Computed values

Calculations on ZrGeTe in P4/nmm with DFT-LDA yield a lowest zone-center optical phonon frequency (negative if imaginary) of 90.55 cm-1.